Computed values

r²SCAN+rVV10 run on Rb2Tl2Se2S [C2/m, #12] finished: average Bader volume of Rb = 29.2 Å³, average Bader volume of Tl = 30.9 Å³, average Bader volume of Se = 39.4 Å³, average Bader volume of S = 33.6 Å³